first intermediate in the aqueous cleavage of the B-O bond of B(OH)2-OSi(OH)3 (a cluster model of borosilicate glass) by water, 6 further explicit waters, in pure water, associative path; at this point: adduct by B3LYP-D4/C-PCM -> B–O_LG distance (LG: leaving group) 1.445 Å